{"compound": "(3-aminopropyl)triethoxysilane adsorbed on amorphous HfO2 with 6.7 OH per nm²", "system": "coverage 0.42 per nm², intact", "method": "HSE06-D3//r²SCAN+rVV10", "remark": "not checked against measurements; one small patch, and a learned potential made the glass", "binding energy to the surface (negative if bound) [eV]": -2.28}
{"compound": "BuSH adsorbed on Si(100)-(2×1), with one Cl on each dimer atom", "system": "coverage 0.85 per nm², intact", "method": "rev-vdW-DF2//r²SCAN+rVV10", "remark": "not checked against measurements", "binding energy to the surface (negative if bound) [eV]": -0.33}
{"compound": "Mo(C6H6)2 adsorbed on Si-CH3-terminated a-SiO2 (4.1 Si-CH3 nm⁻²)", "system": "coverage 0.69 per nm², intact", "method": "HSE06-D3//r²SCAN+rVV10", "remark": "not checked against measurements; one small patch, and a learned potential made the glass", "binding energy to the surface (negative if bound) [eV]": -0.64}
{"compound": "GaMe3 adsorbed on bare bixbyite Y2O3(111)", "system": "coverage 0.52 per nm², intact", "method": "r²SCAN+rVV10", "remark": "not checked against measurements", "binding energy to the surface (negative if bound) [eV]": -2.19}
{"compound": "AlMe2Cl adsorbed on bare rutile GeO2(110)", "system": "coverage 0.93 per nm², intact", "method": "ωB97M-V//r²SCAN+rVV10", "remark": "not checked against measurements; depends on the slab's thickness; counts from the monomer, though the vapour can be largely dimers; at best metastable, as a reacted form is lower in r2SCAN+rVV10", "binding energy to the surface (negative if bound) [eV]": -2.43}
{"compound": "chd adsorbed on Si-terminated hexagonal MoSi2(10-11)", "system": "chd: 1,3-cyclohexadiene", "method": "rev-vdW-DF2", "remark": "this method missed its lab check", "ΔE_ads (negative for stable adsorption) [eV]": -1.47, "formation energy w.r.t. CH4(g) + H2(g) [eV]": 5.08}
{"compound": "HNMe2 adsorbed on chlorinated rutile TiO2(110), with 2.6 terminal Cl and 2.6 bridging Cl per nm²", "system": "coverage 0.87 per nm², intact", "method": "RPBE-D3//r²SCAN+rVV10", "remark": "not checked against measurements; depends on the slab's thickness", "binding energy to the surface (negative if bound) [eV]": -1.44}
{"compound": "cyclo-CH(CH3)CH2CH2CH2CH2/HfN(100) (Hf/N termination)", "method": "RPBE//rev-vdW-DF2", "remark": "the same calculation in rev-vdW-DF2 missed its lab check; the program warned about an electronic state", "ΔE_ads (negative for stable adsorption) [eV]": 0.30, "formation energy w.r.t. CH4(g) + H2(g) [eV]": 5.15}